Calculations on Ge3CO8 (space group No. 5) with DFT (PBEsol) yield a ⟨d⟩ from the Ge site to its 4 NNs of 1.765 angstrom.